| Formula | Symmetry | Theory | Result |
|---|---|---|---|
| Ba1 Ge1 Se2 | C2/c | r²SCAN+rVV10 | centroid of the occupied Se 4p PDOS (E_VBM = 0) -1.98 eV |
| AgNpH2Cl8 | P-1 | r²SCAN+rVV10 | centroid of the occupied H 1s PDOS (E_VBM = 0) -5.94 eV; n(Cl 3p) per atom summed over filled states 5.3; centroid of the occupied Cl 3p PDOS (E_VBM = 0) -2.64 eV |
| Ag1 Br2 S1 Sb1 | Cmcm | r²SCAN+rVV10 | centroid of the occupied S 3p PDOS (E_VBM = 0) -3.83 eV; n(Br 4p) per atom summed over filled states 5.4; centroid of the occupied Br 4p PDOS (E_VBM = 0) -3.04 eV |
| Br5 Cl1 Cs2 Zr1 | I4mm | r²SCAN+rVV10 | centroid of the occupied Cl 3p PDOS (E_VBM = 0) -2.02 eV |
| Br8 H2 Os1 Tl1 | C2/m | r²SCAN+rVV10 | centroid of the occupied H 1s PDOS (E_VBM = 0) -5.55 eV; n(Br 4p) per atom summed over filled states 5.2; centroid of the occupied Br 4p PDOS (E_VBM = 0) -2.25 eV |
| As1 In1 Se1 | Pnma | r²SCAN+rVV10 | centroid of the occupied As 4p PDOS (E_VBM = 0) -2.59 eV; n(Se 4p) per atom summed over filled states 4.5; centroid of the occupied Se 4p PDOS (E_VBM = 0) -2.70 eV |
| Ce1 Cu1 Na1 Te3 | Cmcm | r²SCAN+rVV10 | centroid of the occupied Te 5s PDOS (E_VBM = 0) -10.46 eV; n(Te 5p) per atom summed over filled states 4.6; centroid of the occupied Te 5p PDOS (E_VBM = 0) -2.01 eV |
| Bi1 Cl1 Mn1 Se2 | C2/m | r²SCAN+rVV10 | centroid of the occupied Se 4p PDOS (E_VBM = 0) -2.96 eV; n(Cl 3p) per atom summed over filled states 5.6; centroid of the occupied Cl 3p PDOS (E_VBM = 0) -3.58 eV |
| Pa1 Rb3 Sr2 Te6 | C2/m | r²SCAN+rVV10 | centroid of the occupied Te 5s PDOS (E_VBM = 0) -9.38 eV; n(Te 5p) per atom summed over filled states 4.9; centroid of the occupied Te 5p PDOS (E_VBM = 0) -0.98 eV |
| CrThSe3 | Pnma | r²SCAN | centroid of the occupied Se 4p PDOS (E_VBM = 0) -3.55 eV |
| CsThSe2Cl | P21/m | r²SCAN+rVV10 | centroid of the occupied Se 4p PDOS (E_VBM = 0) -1.05 eV; n(Cl 3p) per atom summed over filled states 5.5; centroid of the occupied Cl 3p PDOS (E_VBM = 0) -2.61 eV |
| Ba2 In1 La1 S5 | Cmc21 | r²SCAN+rVV10 | centroid of the occupied In 5s PDOS (E_VBM = 0) -5.86 eV; n(In 5p) per atom summed over filled states 1.6; n(S 3p) per atom summed over filled states 5.0; centroid of the occupied S 3p PDOS (E_VBM = 0) -1.30 eV |
| CmBr2Cl | Pm | r²SCAN+rVV10 | centroid of the occupied Cl 3p PDOS (E_VBM = 0) -2.24 eV |
| Ag1 La2 Na1 Se4 | P2/m | r²SCAN+rVV10 | centroid of the occupied Se 4p PDOS (E_VBM = 0) -1.88 eV |
| RbCu2HfCl8 | P-1 | r²SCAN+U+rVV10 | centroid of the occupied Cl 3p PDOS (E_VBM = 0) -2.74 eV |
| Cs4 Ge3 Se9 Sr1 | R3 | r²SCAN+rVV10 | centroid of the occupied Se 4p PDOS (E_VBM = 0) -1.42 eV |
| Br8 Pu1 Rb1 Sn2 | P-1 | r²SCAN+U | centroid of the occupied Sn 5s PDOS (E_VBM = 0) -4.88 eV; n(Sn 5p) per atom summed over filled states 1.4; n(Br 4p) per atom summed over filled states 5.4; centroid of the occupied Br 4p PDOS (E_VBM = 0) -1.93 eV |
| Ba1 Te2 Tl2 | R-3m | r²SCAN+rVV10 | centroid of the occupied Te 5s PDOS (E_VBM = 0) -10.34 eV; n(Te 5p) per atom summed over filled states 4.9; centroid of the occupied Te 5p PDOS (E_VBM = 0) -1.73 eV |
| Tl2AgBrCl2 | Cmcm | r²SCAN+rVV10 | centroid of the occupied Br 4p PDOS (E_VBM = 0) -2.23 eV; n(Cl 3p) per atom summed over filled states 5.5; centroid of the occupied Cl 3p PDOS (E_VBM = 0) -2.71 eV |
| C7H8Br2Pd | Pnma | r²SCAN+rVV10 | centroid of the occupied Br 4p PDOS (E_VBM = 0) -1.09 eV |
| Cl4 Li1 Tl1 Zn1 | P21/m | r²SCAN+rVV10 | centroid of the occupied Cl 3p PDOS (E_VBM = 0) -1.50 eV |
| Rb2UGeTe4 | P2/m | r²SCAN+rVV10 | centroid of the occupied Ge 4s PDOS (E_VBM = 0) -6.91 eV; n(Ge 4p) per atom summed over filled states 2.0; n(Te 5s) per atom summed over filled states 1.7; centroid of the occupied Te 5s PDOS (E_VBM = 0) -10.55 eV; n(Te 5p) per atom summed over filled states 4.6; centroid of the occupied Te 5p PDOS (E_VBM = 0) -2.03 eV |
| Ce1 I2 Se2 | C2/m | r²SCAN+rVV10 | centroid of the occupied I 5p PDOS (E_VBM = 0) -1.78 eV |
| Ag2 Cl6 Th1 | Pnnm | r²SCAN+rVV10 | centroid of the occupied Cl 3p PDOS (E_VBM = 0) -2.79 eV |
| Np1 Rb5 S6 | C2/m | r²SCAN+rVV10 | centroid of the occupied S 3p PDOS (E_VBM = 0) -1.33 eV |
| I1 Mn1 Sb1 Se2 | C2/m | r²SCAN+rVV10 | centroid of the occupied Se 4p PDOS (E_VBM = 0) -2.96 eV; n(I 5p) per atom summed over filled states 5.5; centroid of the occupied I 5p PDOS (E_VBM = 0) -2.35 eV |
| Br6 Mo1 Rb2 Tl1 | Pmmn | r²SCAN+U+rVV10 | centroid of the occupied Mo 4d PDOS (E_VBM = 0) -2.35 eV; n(Br 4p) per atom summed over filled states 5.5; centroid of the occupied Br 4p PDOS (E_VBM = 0) -1.60 eV |
| Sr2SnBiAs | P21/m | r²SCAN+rVV10 | centroid of the occupied Bi 6p PDOS (E_VBM = 0) -1.90 eV; n(As 4s) per atom summed over filled states 1.7; centroid of the occupied As 4s PDOS (E_VBM = 0) -10.05 eV; n(As 4p) per atom summed over filled states 4.6; centroid of the occupied As 4p PDOS (E_VBM = 0) -1.79 eV |
| Ag1 Ca1 Te3 Y1 | Cmcm | r²SCAN+rVV10 | centroid of the occupied Te 5p PDOS (E_VBM = 0) -2.52 eV |
| Ce1 Cs1 Se3 Sn1 | P21/m | r²SCAN+rVV10 | centroid of the occupied Sn 5s PDOS (E_VBM = 0) -6.90 eV; n(Sn 5p) per atom summed over filled states 2.0; n(Se 4p) per atom summed over filled states 4.7; centroid of the occupied Se 4p PDOS (E_VBM = 0) -2.87 eV |
| Cl1 Nd1 Te1 | P4/nmm | r²SCAN+rVV10 | centroid of the occupied Cl 3p PDOS (E_VBM = 0) -4.60 eV |
| Ge1 Hg1 Li2 Se4 | I-42m | r²SCAN+rVV10 | centroid of the occupied Se 4p PDOS (E_VBM = 0) -1.74 eV |